Simulation summary

Q: What does HSE06 give for monoclinic ordered TiMoSe3.5Te0.5 (No. 6)?
A: The theoretical bandgap is 0.00 eV.

Q: What does vdW-DF2 give for the (100) surface plane of orthorhombic ordered ZnS0.2Te0.8 (No. 44) (4.2 Å film)?
A: The theoretical minimum vertical band gap is 2.158 eV.

Q: What does OFR2 give for monoclinic IrTaSi (No. 11)?
A: The DOS within ~0.4 eV of EF is 0.387 states/eV per atom.

Q: What does r2SCAN give for a neutral Se vacancy (site 5 of 7) in Cd4Zn4Se7Te (P3m1) (48-atom cell)?
A: The mean outward displacement of first-shell atoms from the defect site is -0.203 Å and the largest atomic shift in the host crystal is 1.188 Å.

Q: What does HSE06 give for triclinic Ga2Al4AsP5 (No. 1)?
A: The median of the optical transition energies is 5.490 eV.

Q: What does HSE12 give for hexagonal InNi3?
A: The DOS within ~0.4 eV of EF is 0.273 states/eV per atom, the spin polarization near EF is -27.63 % and the maximum local spin moment is 0.738 μ_B.

Task: estimate the HSE06 result for Ca2MgWO6 (P21/c).
Answer: theoretical bandgap 4.94 eV

Task: estimate the r2SCAN+D3(BJ) result for Te_{Pt} in sudovikovite (PtSe2) (1 in 9).
Answer: DOS within ~0.4 eV of EF 0.206 states/eV per atom

Q: What does r2SCAN give for tetragonal MgSr4Ba5 (No. 123)?
A: The mean atomic volume is 58.1 A^3/atom.

Task: estimate the r2SCAN result for V_{Se}^× (next to 3 Cd and 1 Zn) in orthorhombic ordered Cd0.75Zn0.25S0.25Se0.75 (No. 38) (32-atom cell).
Answer: mean outward displacement of first-shell atoms from the defect site -0.293 Å and largest atomic shift in the host crystal 0.717 Å

Task: estimate the HSE06 result for tetragonal ordered Cs0.5Rb1.5TeCl4Br2 (No. 115).
Answer: mean atomic volume 34.4 A^3/atom

Q: What does HISS+SOC give for the (100) surface of Zn2NBr (Pna21) (6.2 Å film)?
A: The EA is 2.79 eV.

Task: estimate the HSE06 result for Ti substituting for Si in YSi2 (P6/mmm) (1 in 24) (remark: doubtful: it includes the strain energy of another functional's geometry).
Answer: ΔE_sub 0.00 eV

Q: What does RS-DDH give for S_{O} (site 1 of 3) in monoclinic MnNaRb2O4 (No. 11) (1 in 16)?
A: The theoretical largest energy gap near the Fermi level is 4.366 eV, the theoretical highest occupied to lowest unoccupied eigenvalue gap is 4.366 eV, the M_tot per cell is 8 μ_B and the maximum local spin moment is 1.685 μ_B.

Q: What does vdW-DF-cx give for the (010) surface plane of β-SrHN (3.9 Å film) (remark: doubtful: it includes the strain energy of another functional's geometry)?
A: The surface energy is 0.71 J m⁻².

Q: What does r2SCAN give for Cs_{Ba} in cubic PdSr3Ba (No. 221) (1 in 8)?
A: The DOS within ~0.4 eV of EF is 0.836 states/eV per atom.

Task: estimate the LDA result for Hf substituting for Ta in Li2TaBiO6 (R3) (1 in 7) (remark: doubtful).
Answer: M_tot per cell 0.018 μ_B and maximum local spin moment 0.001 μ_B

Q: What does PBEsol give for V_{P}^× in tetragonal IrRuLa2P2O2 (No. 115) (32-atom cell)?
A: The DOS within ~0.4 eV of EF is 0.212 states/eV per atom.

Q: What does HSE06 give for the (10-10) surface plane of hexagonal Ni5Cr (No. 189) (11.0 Å film)?
A: The theoretical bandgap is 0.00 eV.

Q: What does SG4 give for the (100) surface plane of tetragonal NiCuLaGe2 (No. 119) (6.3 Å film) (remark: doubtful: it includes the strain energy of another functional's geometry)?
A: The surface energy is 1.58 J m⁻².

Q: What does PBEsol give for Li_{As}^× in tetragonal BaLi2As2 (No. 139) (45-atom cell, from the pure elements)?
A: The ΔEf is 1.67 eV.

Task: estimate the LDA result for Bi_{i}^× in cubic Bi5S8 (No. 216) (26-atom cell).
Answer: DOS within ~0.4 eV of EF 0.113 states/eV per atom

Q: What does HSE06 give for tetragonal ZnCaBa (No. 107)?
A: The DOS within ~0.2 eV of EF is 0.867 states/eV per atom and the average vF is 3.925 10⁵ m/s.

Q: What does HSE06 give for a neutral O vacancy (next to 1 Ni and 2 U) in UNiO4 (Imma) (24-atom cell) (remark: doubtful)?
A: The theoretical largest energy gap near the Fermi level is 0.799 eV, the theoretical highest occupied to lowest unoccupied eigenvalue gap is 0.799 eV, the M_tot per cell is 6 μ_B and the maximum local spin moment is 1.711 μ_B.

Q: What does rVV10 give for In_{Ge} in tetragonal GeS2 (No. 137) (1 in 18) (remark: doubtful)?
A: The M_tot per cell is 0.996 μ_B.

Task: estimate the PBEsol result for orthorhombic HgMg2S3 (No. 43).
Answer: mean atomic volume 23.4 A^3/atom

Task: estimate the HSE06 result for Si_{C} in monoclinic TaTi3C (No. 12) (1 in 6).
Answer: ΔE_sub 2.85 eV

Task: estimate the PBEsol result for Pt_{Cu} in orthorhombic CuAu6V (No. 47) (1 in 4).
Answer: DOS within ~0.4 eV of EF 0.720 states/eV per atom, M_tot per cell 0.000 μ_B and maximum local spin moment 2.482 μ_B

Q: What does LDA give for the (001) surface of Y2RhAl4Ge2 (I4/mmm) (9.8 Å film)?
A: The DOS within ~0.2 eV of EF is 0.634 states/eV per atom.

Q: What does vdW-DF3-opt1 give for the (10-10) surface of Ca3PtAl3Sn2 (P-62m) (18.8 Å film)?
A: The theoretical bandgap is 0.00 eV.

Q: What does HSE06 give for Zn_{Ge} in cubic ordered V3Sn0.5Ge0.5 (No. 200) (1 in 4)?
A: The DOS within ~0.4 eV of EF is 0.832 states/eV per atom.

Task: estimate the r2SCAN result for Rh substituting for Ni in Ni2B (I4/mcm) (1 in 16).
Answer: DOS within ~0.4 eV of EF 0.635 states/eV per atom